Within rev-vdW-DF2, the band of the antisymmetric Si-O stretch of O bonded to two Si (the lower in wavenumber of 2 such; one mode per cell) at the reacting site after the step O-H* + O-SiMe2(NMe2)* → (O)2SiMe2* + HNMe2 (earlier: SiMe2(NMe2)2 binds at O-H and loses NMe2 as HNMe2) on SiO2 (amorphous, surface OH: 4.1 nm⁻²) (cell area 1.5 nm²) (remark: not checked against measurements; one small patch, and a learned potential made the glass; the product may have lower forms) is found to have an infrared intensity (per cell, field normal to the surface) of 4.6 km/mol.